Fe<sub>12</sub>Bi<sub>11</sub>LiK<sub>4</sub>O<sub>38</sub> in F-43m was studied in HSE06, where its calculated band gap equals 2.33 eV.
Within HSE06, Pt<sub>2</sub>Bi<sub>2</sub>O<sub>7</sub> pyrochlore is found to have a calculated least direct gap of 2.24 eV.
Rh<sub>3</sub>TaGe<sub>3</sub> in Pnma was studied in the learned potential PET-MAD, at its own relaxed structure and not DFT's, where its volume in a learned potential, at its own relaxed structure equals 15.81 Å³ per atom, its formation energy in a learned potential, at its own relaxed structures equals -0.369 eV per atom and its energy above rivals in a learned potential, at its own relaxed structures equals 207 meV per atom.
Ti3W5Ir2 in P4/mmm was studied in the RPA on formation and cohesion (on r²SCAN's orbitals) (remark: from hcp Ti), where its formation energy by the RPA equals -0.37 eV per atom.